Simulation summary

1. N3 W2 [Cm, No. 8], dilute As dopant: r2SCAN meta-GGA heat of solution of As on N's site 2.09 eV, heat of solution of As on N's site at saturation 2.20 eV, change of volume by one atom of As on N's site 7.1 Å³